DFT results

VNi2Al (P4/mmm), neutral V-on-Ni antisite, 32-atom cell, from the pure elements by PBEsol => defect formation energy 0.90 eV
Ca₃MgCuSe₅ (Imm2) by PBEsol => atomic volume 22.7 Å3/atom
CdSnS₂ (P6₃mc), (101̄0)-oriented surface, 14.1 Å thick film by HISS (remark: doubtful: the cells may differ in a second way, such as a distortion that only some of them made, so their differences needn't come from the stated change) => ionisation energy 5.53 eV
MgMnP (P4/nmm), (100)-oriented surface, 9.3 Å thick film by optB86b-vdW => density of states within about 0.2 eV of the Fermi energy 0.642 states/eV per atom, spin polarization P close to the Fermi level 2.50 %, max. atomic spin moment m_s 3.018 Bohr magnetons
BaAgSbSe₃ (P2₁/m), (001)-oriented surface, 9.0 Å thick film by PBEsol => ionisation energy 5.38 eV
CaIr₂Sn₂ (P4/nmm), (110)-oriented surface, 4.4 Å thick film by r2SCAN+rVV10 (remark: doubtful: it includes the strain energy of another functional's geometry) => specific surface energy 1.12 J m-2
Mg₄Pt₂Ga₃, thin film exposing the (100) face, ~14 Å thick, indexed on the ordered crystal's axes, outermost Mg replaced by Al by PBEsol => electron work function 4.16 eV
AuSnBi (F4̄3m), (110)-oriented surface, 12.1 Å thick film by r2SCAN => average distance from each atom to its closest neighbor 2.877 Å, distance between the top and bottom atomic planes of the slab 10.00 Å, shortest nearest-neighbor distance 2.768 Å
vanadium digermanide (VGe₂) (I4/mmm), neutral O in an interstitial position (Oᵢ), supercell of 27 atoms by r2SCAN+D3(BJ) => density of states within about 0.4 eV of the Fermi energy 0.438 states/eV per atom
YInO3 (P63cm), Au substituting for In, 1 in 6 by HSE06 (remark: doubtful: it includes the strain energy of another functional's geometry) => ΔE_sub 4.93 eV
2H-niobium ditelluride, neutral Nb-site vacancy (V(Nb)), supercell of 24 atoms by r2SCAN+rVV10 => density of states within about 0.4 eV of the Fermi energy 0.582 states/eV per atom
Zr₄Ta₂Si₃C₂ (C2) by SCAN (remark: doubtful: it includes the strain energy of another functional's geometry) => formation energy per atom -0.40 eV atom⁻¹
copper(II) tantalate (CuTa₂O₆) (P1̄), (001)-oriented surface, 17.8 Å thick film by rMS-RPBEl (remark: not the ground state) => electron affinity χ 3.83 eV
SnGe₅SeTe₅ (Pm), Cu at the Sn position (Cu(Sn)), 1 out of 4 by r2SCAN+rVV10 (remark: doubtful: it includes the strain energy of another functional's geometry) => ΔE_sub 0.56 eV
Ga₃Al₂P₂Sb₃ (R3m), (112̄0)-oriented surface, 8.3 Å thick film by HSE06 => theoretical bandgap 1.41 eV
Sc₄Pd₂Ag, thin film exposing the (0001) face, ~15 Å thick, indexed on the ordered crystal's axes, outermost Sc replaced by Lu by r2SCAN => electron work function 2.60 eV